First-principles data

clean CoSi2(111) surface with Si-Co-Si trilayer termination, reaction BuSH → C4H8* + HS* + H* (in which further bonds part too; BuSH = butanethiol), in-plane cell area 1.10 nm², pressure of the gas 10 Pa; transition-state theory on rev-vdW-DF2//r²SCAN+rVV10 (remark: this method missed its lab check on sticking probabilities; a structure isn't fully relaxed; with estimated vibrations); common logarithm of the forward reaction rate coefficient (per second, from the adsorbed state) at 250 °C: 4.2
amorphous phase of In-Ga-Zn-O with 4:1:1 cation stoichiometry, O atom (neighbours In at 2.06 Å (which has 5 O), In at 2.12 Å (5 O), In at 2.14 Å (5 O); 2.24 Å from the defect) at an O vacancy (charge +2; the missing O was bonded to 4 In; nearest metals In at 2.3 Å, In at 2.3 Å, In at 2.5 Å, In at 2.6 Å and Ga at 3.7 Å); HSE06 ΔSCF on r²SCAN geometries (remark: not checked against measurements; a learned potential made the glass; without the cell's charged background, about 0.2 eV higher per unit of positive charge); E_B(O 1s) − ⟨E_B(O 1s, defect-free film)⟩: 0.12 eV